Q: What does HSE06@PBE give for NiAs-type BaO (ε = -2.4% along [1-100], all other strain components zero)?
A: The computed energy gap is 3.94 eV.
When unstrained BaO (rocksalt, Fm-3m) is measured, the band gap is 4.0 eV.

Task: estimate the GGA-PBEsol result for O6 Sc1 Sn2 Ta1 (space group Fm-3m, no. 225).
Answer: computed energy gap 1.78 eV

Task: estimate the optB88-vdW result for Ge4 Si3 Sn1 (space group I212121, no. 24).
Answer: computed energy gap 0.53 eV

Q: What does PBE0@PBE give for S3 Se1 W2 (space group P-6m2, no. 187) (P-6m2-type order, 15% pairs of dissimilar atoms)?
A: The computed energy gap is 1.98 eV.

Task: estimate the GGA-PBE result for Br6 Co1 Mn1 Tl2 (space group P-3m1, no. 164) (biaxially strained by +1.5% in the (0001) plane).
Answer: computed energy gap 0.00 eV

Q: What does r²SCAN give for C2 Cr1 Ta1 (space group P4/mmm, no. 123) (with the lattice vectors of TaMoC2)?
A: The computed energy gap is 0.00 eV.

Q: What does WC give for C2 Ca1 (space group P-1, no. 2) (relaxed from P-1 polymorph 2)?
A: The computed energy gap is 1.95 eV.

Q: What does PBE0@PBE give for HfZrO4 (space group Pmmn) (+1.6% uniaxial strain along [001])?
A: The computed energy gap is 7.00 eV.